Compound; System; Method; Zero-point energy [eV]; Lowest harmonic wavenumber [cm-1]; Highest harmonic wavenumber [cm-1]
gaseous SnF(OH)3; name: fluorotrihydroxotin; ωB97X-D3(BJ); 1.135; 86; 3895